DFT results

We ran PBEsol+SOC on Ag₃Pd in I4/mmm, No. 139 and found that its calculated energy gap is 0.00 eV. When YScO₂S in P4mm, No. 99 is calculated with r²SCAN, the calculated energy gap is 3.61 eV. We ran r²SCAN on YRuPdSi₂ in I-4m2, No. 119 and found that its intrinsic resistivity at 300 K is 21.9 μΩ-cm. We ran PET-OMat-S (machine-learned potential) on CsSbCl₆ in R-3, No. 148 (-1.2% biaxial strain in the (0001) plane) and found that its average volume per atom is 34.0 Å³ per atom. We ran r²SCAN on Ga₃PAs₂ in I-4m2, No. 119 (-1.2% biaxial strain in the (001) plane) (remark: without LO-TO splitting) and found that its highest Γ-point phonon frequency is 362 cm^-1. When SrMgS₂O₈ in R-3, No. 148 is calculated with evGW0@r2SCAN, the calculated E_g (direct) is 9.806 eV. When ordered Mg₀.₅Hg₀.₅SnAsP in C2, No. 5 is calculated with SCAN (remark: doubtful: it includes the strain energy of another functional's geometry), the energy of mixing ΔE_mix (reference states: MgHgSn₂As₄ and MgHgSn₂P₄, both in space group I-4) is 3.483 meV/atom. When ordered LiBeP₀.₅Sb₀.₅ in P4mm, No. 99 is calculated with GGA-PBEsol (remark: doubtful: two programs disagree under PBEsol), the lattice thermal conductivity perpendicular to the c axis at 300 K is 6.024 W m⁻¹ K⁻¹. When ordered LiAl₀.₅Ga₀.₅I₄ in C2, No. 5 is calculated with PET-OMat-S (machine-learned potential), the Hill shear modulus is 2.43 GPa, the Hill-averaged Young's modulus is 6.01 GPa, the highest phonon frequency at q = 0 for the cell used in the calculation is 329.4 cm^-1, the energy of mixing ΔE_mix (reference states: LiGaI₄ and LiAlI₄, both in space group I-4) is 0.005 meV/atom, the ν (Hill average) is 0.235 and the longitudinal wave velocity of the polycrystalline aggregate is 1.423 km/s. We ran GGA-PBEsol on ZrSnS₂Se₂ in Imm2, No. 44 and found that its lowest zone-center optical phonon frequency (negative if imaginary) is 27.08 cm^-1. When LaFeF₆ in Fm-3m, No. 225 (-1.6% biaxial strain in the (110) plane) is calculated with HSE, the magnetic moment per atom is 0.62 μB/atom. When BeCd₃S₄ in P-43m, No. 215 (+1% biaxial strain in the (001) plane) is calculated with r2SCAN+D3(BJ)-ATM, the low-frequency dielectric constant is 8.9.